V3MoO6 (R3), start: r²SCAN+U | DFT (r2SCAN+U) | E$_{g}$ (r2SCAN+U starting point of G0W0) 0.72 eV